Computed values

r²SCAN+rVV10 run on tantalum(IV) selenide (TaSe₂) in No. 186 finished: product of resistivity and electron mean free path along the least favourable axis = 70.8 ×10⁻¹⁶ Ω m²